Simulation summary

PBE0@PBE predicts that a (11-20) slab of ordered Ga₀.₅Al₀.₅N (R3m) (6.3 Å thick) has a calculated bandgap of 4.0 eV.
r2SCAN+rVV10 gives a freestanding sheet of CdI2-type vanadium ditelluride (layer count 1) a net spin moment of 0.5 μ_B/atom.
DFT (PBE) predicts that the (001) surface of MnP-type PdSi (Pnma) (9.1 Å film) (remark: doubtful: it includes the strain energy of another functional's geometry) has a surface energy per unit area of 1.6 J m⁻².
DFT (r2SCAN) predicts that C14 TaCo2 (P63/mmc) has a calculated bandgap of 0.0 eV.
PBE+D3 gives a freestanding sheet of brucite (MgH₂O₂) (3-layer) an ionization potential (IP) of 4.5 eV.
DFT (r2SCAN) predicts that neutral V_N (site 3 of 3) in ordered Ta₀.₁₂₅Nb₀.₈₇₅N (Fmm2) (32-atom supercell) (remark: doubtful) has a DOS near E_F (about ±0.4 eV) of 0.199 states/eV per atom.
DFT (r2SCAN) predicts that the (10-11) surface of Ti3O2 (R-3c) (4.2 Å film) has a DOS near E_F (about ±0.2 eV) of 0.668 states/eV per atom.
revTPSS predicts that Te_Sb in ordered GaAs₀.₅Sb₀.₅ (P3m1) (substituted fraction x = 1/9) (remark: doubtful: it includes the strain energy of another functional's geometry) has a ΔE_sub of 0.0 eV.